Calculated properties

Crystal & Symmetry & Functional & Result \\
\hline
VMn$_2$ intermetallic & #139 & MACE-MPA-0 (machine-learned potential) & modulus of rigidity (Hill average) 88.45 GPa; VRH Young's modulus 229.0 GPa; stiffness matrix element C11 309.7 GPa; stiffness matrix element C12 121.9 GPa; stiffness matrix element C13 120.5 GPa; stiffness matrix element C33 326.6 GPa \\
SiSe$_2$ & #122 & PBEsol & modulus of rigidity (Hill average) 15.30 GPa; VRH Young's modulus 37.50 GPa; stiffness matrix element C11 45.47 GPa; stiffness matrix element C12 -1.97 GPa; stiffness matrix element C13 22.30 GPa \\